DFT results

formula & symmetry & case & method & remark & D(E) averaged from about 0.4 eV below to about 0.4 eV above E_F [states/eV per atom] \\
\hline
BaMgAu & No. 187 & - & DFT (LDA) & - & 0.694 \\
Ca₅Bi₃O₁₂ & No. 189 & neutral V(O) (5-fold site), cell size N_atoms = 40 & hybrid DFT (HSE06) & - & 0.028 \\
Ti₂Pt₂S₅O₃ & No. 8 & - & mBEEF & - & 0.141 \\
Sr₆PtBi₂ & No. 189 & - & vdW-DF-cx & - & 0.626 \\
NbPd₆Zn & No. 123 & neutral V(Nb), cell size N_atoms = 32 & hybrid DFT (HSE06) & - & 0.555 \\
Ag5Al7 & P2/m & Si substituting for Al (next to 7 Ag and 5 Al), 1 in 14 & DFT (PBEsol) & - & 0.318 \\
YNb2Pd9 & P4/mmm & neutral Nb vacancy, 24-atom cell & hybrid DFT (HSE06) & - & 0.202 \\
PdCoNiAuIn6 & Pm & - & BEEF-vdW & - & 0.393 \\
Ba₂Mg₃Ag & No. 166 & neutral V(Mg), cell size N_atoms = 24 & sX-LDA & - & 0.794 \\
Hf₂Zr₄TiN₇ & No. 8 & neutral V(Zr) (site 4 of 4), cell size N_atoms = 42 & r2SCAN+SOC & - & 0.309 \\
Ir₂Pt & No. 63 & Zn(Pt), 1 in every 12 substituted & MS1 & - & 1.083 \\
Mg6GaSn & P4/mmm & As substituting for Sn, 1 in 8 & DFT (LDA) & - & 0.343 \\
Hf2Zr3Sb3 & P63/mcm & - & MS1 & - & 0.813 \\
HfAg3 & P4/nmm & neutral H interstitial, 32-atom cell & SG4 & - & 0.357 \\
HfNbTe4 & P-3m1 & - & vdW-DF3-opt2 & - & 0.484 \\
Pd₂AuIn & No. 123 & - & hybrid DFT (HSE06) & - & 0.169 \\
Ti₃Pt₅ & No. 123 & neutral V(Pt) (next to 5 Pt and 5 Ti), cell size N_atoms = 32 & TM & - & 0.625 \\
YPd₈Ga₄ & No. 12 & Sn(Ga), 1 in every 8 substituted & DFT (r2SCAN) & - & 0.396 \\
Zr₄NiCu & No. 97 & - & hybrid DFT (HSE06) & doubtful: the cell's symmetry or starting geometry may have kept it from a lower structure & 0.827 \\
La₂Pd₄InSi₃ & No. 115 & Pt(Pd) (site 3 of 3), 1 in every 16 substituted & hybrid DFT (HSE06) & - & 0.441 \\
Ti₄Sn₂CP & No. 164 & - & DFT (r2SCAN) & - & 0.576 \\
Hf₃TaS₇Se & No. 156 & - & rVV10 & - & 0.255 \\
Ti2MoCo & Fm-3m & Sc substituting for Ti, 1 in 16 & hybrid DFT (HSE06) & - & 0.542 \\
B2 IrAl & No. 221 & Au(Ir), 1 in every 16 substituted & DFT (PBEsol) & - & 0.374 \\